First-principles data

Formula & Symmetry & Case & Theory & Remark & Result \\
\hline
BN & F-43m & C on N's site next to interstitial H, charge 0 & r²SCAN & - & Bader charge of B (one atom 2.6 Å from the defect's centre) 2.19 e; Bader charge of N (mean over 2 atoms 2.9 Å from the defect's centre) -2.19 e; Bader charge of N (mean over 2 atoms 3.0 Å from the defect's centre) -2.19 e \\
clean (110) surface of tungsten & - & B atom (bonded to 4 H and B, and to 2 W of the surface) of intact adsorbed B2H6, areal coverage of 0.88 per square nanometer & r2SCAN on r2SCAN+rVV10 geometries & partly dissociated, with a bond stretched by over 18%; at best metastable, as a reacted form is lower & Bader charge of B (ground state) 0.86 e; Bader charge of B (with the core hole, counting its charge) -0.44 e; adsorbate's gain of Bader electrons with the core hole (which overstates the charge transfer) 1.00 \\
quartz (SiO2) & P3_221 & B interstitial (B_i), charge -1, atom: B with 1 O at 1.31 Å and 2 Si at 1.96 to 1.98 Å, part of the defect & r²SCAN & - & Bader charge of B (ground state) -0.18 e \\
Cu & Fm-3m & vacancy-trapped boron, B coordinated by 12 Cu & r²SCAN & - & Bader charge of B -0.34 e; Bader volume of B 10.3 Å³ \\
clean β-Si3N4(0001) slab & - & B atom (in BCl2; bonded to 2 Cl, and to N of the surface) of reacted BCl3 (split into BCl2 (on N and Si) and Cl (on Si)), areal coverage of 0.67 per square nanometer & r2SCAN on r2SCAN+rVV10 geometries & the surface is metastable, as it has a lower form; other products may be lower & Bader charge of B (ground state) 2.13 e \\